Compound, Space group, Theory, Result, experimental value
Mn2SiO4 (manganese(II) orthosilicate), I-42d, r2SCAN meta-GGA, bulk modulus 121 GPa, "Mn2SiO4 (olivine, Pnma): bulk modulus = 128.8 GPa (single crystal, 298 K, adiabatic, Hill average of single-crystal constants, resonance)"
ordered CuGaTe1.5S0.5, C2, HSE06 hybrid DFT, volume 25.2 Å³ per atom, -